Simulation summary

Crystal	Space group	Theory	Remark	Energy relative to the composition-weighted average of CoPd2Ni and PtPd2Ni in their R3m forms [meV atom⁻¹]
rhombohedral CoPtPd4Ni2	#160	DFT-PBEsol	doubtful: the cell and its end members may not have kept one structure	1.080